Computed values

According to r²SCAN, MgGa2Al2 (I4/mmm, No. 139) has an a-axis length of 4.106 Å and a cell parameter along the c axis of 11.03 Å.
According to EAM (force field), Co10NiPtAl4 (Imm2, No. 44) has an incompressibility of 149 GPa.
According to HSE, ordered AgTe0.25Se0.25S1.5 (P1, No. 1) has a formation energy from the elements of 0.0 eV/atom.
At the DFT-LDA level, the (100) surface plane of ordered Cd0.6Hg0.4S0.6Se0.4 (C2, No. 5) (4.7 Å thick layer) (remark: doubtful: it includes the strain energy of another functional's geometry) shows an E_surf of 0.6 J/m2.